orthorhombic BaMgTe2 (Pnma) was studied in HSE06, where its calculated min. direct gap equals 2.34 eV. tetragonal Sr5Si2Bi (I4/mcm) was studied in r²SCAN+rVV10, where its B0 equals 35 GPa. orthorhombic LiPbHoSe3 (Pnma) was studied in r²SCAN+rVV10, where its B0 equals 48 GPa. ScCu3Al2 (P-3m1) was studied in r2SCAN, where its E_form equals -0.32 eV per atom. rhombohedral Mo12Co17 (R3m) was studied in r2SCAN, where its volume equals 13.5 Å³ per atom. Within HSE06, CaY2O4 (Fd-3m) (temperature: 600) is found to have a maximum directional lattice thermal conductivity κ_lat at T = 600 K (BTE with HSE06 force constants) of 7.49 W/(m·K), an isotopically pure mean κL at 600 K (HSE06, BTE) of 7.50 W/(m·K), a 4-phonon scattering normalised by total scattering for heat-transporting modes at 600 K (phonon Boltzmann equation, HSE06 hybrid DFT) of 7.1 %, a thermal-conductivity-weighted median phonon mean free path at 600 K from HSE06 BTE calculations of 56.5 nm, an a-axis lattice thermal conductivity at 600 K (BTE, HSE06) of 7.49 W/(m·K) and a lattice thermal conductivity along the b axis at 600 K from the Boltzmann transport equation with HSE06 of 7.49 W/(m·K). Within r²SCAN+rVV10, monoclinic In3Se2S2 (C2/m) is found to have a magnetic moment of 0.00 Bohr magnetons per atom. Within r²SCAN+rVV10, Ag8Se (I4/mmm) is found to have a modulus of rigidity of 26 GPa and a Young's modulus of elasticity of 73 GPa.